First-principles data

SiO2 on Si(001) (model 3), Si atom (bonded to 1 F at 1.58 Å and 3 O at 1.60 to 1.62 Å; bonded to the added F; 3.8 Å into the amorphous SiO2 from the interface) at an O dangling bond (backed by one Si) with F in place of the O (charge 0; 5.4 Å into the amorphous SiO2 from the interface) in a stack by PBEsol ΔSCF on HSE06 geometries (remark: atoms' shifts narrowly missed their lab check; one small model of the interface; the frozen core made Si's shifts 12% too large in test molecules) -> defect-induced shift in the Si 2p binding energy of the same atom 0.63 eV, Si 2p binding-energy shift excluding final-state screening, vs. the same atom with no defect 0.52 eV, screening part of the defect-induced Si 2p core-level shift (same atom, with vs. without the defect) 0.11 eV